Simulation summary

compound & symmetry & case & theory & remark & longest Rb–X distance (X = first-shell neighbor) [Å] \\
\hline
RbCu2VS4 & Ama2, no. 40 & applied [100]–[010] shear of +4.5% & HSE06 & doubtful: a label or description may not fit the structure that was computed & 4.445 \\